formula & symmetry & system & method & half the trace of the surface stress tensor (tensile positive) [N/m] \\
\hline
NbCoSi & Pnma & (001) surface, ending in Nb over Si & r2SCAN meta-GGA & 3.1 \\
orthorhombic SbN2F5 & Immm, no. 71 & (010) surface, terminated by 2 F over N & r2SCAN+rVV10 & 0.0 \\
orthorhombic Pd5Al3 & Pbam, no. 55 & (010) surface, terminated by Pd over Al & r2SCAN meta-GGA & 1.4 \\
orthorhombic Li3AuS2 & Ibam, no. 72 & (121) surface, terminated by half a plane of Au over Li & r2SCAN meta-GGA & 0.0 \\
CdGa4As4S & R3m & (11-20) surface, ending in CdGa4As4S over CdGa4As4S & r2SCAN meta-GGA & 0.5 \\
tetragonal Ti5AlSb2 & I4/mcm, no. 140 & (101) surface, terminated by Ti over Sb & r2SCAN meta-GGA & 1.5 \\
NiAs-type RhBi & P63/mmc & (0001) surface, ending in half a plane of Rh over Bi & r2SCAN meta-GGA & 2.0 \\
orthorhombic Ba3Ti2O7 & Fmm2, no. 42 & (250) surface, terminated by BaO2 (out of Ba3Ti2O7) over BaTiO2 (out of Ba3Ti2O7), Ba2TiO5 (out of Ba3Ti2O7), Ba2Ti2O5 (out of Ba3Ti2O7) and Ba3Ti2O7 & r2SCAN meta-GGA & -0.4 \\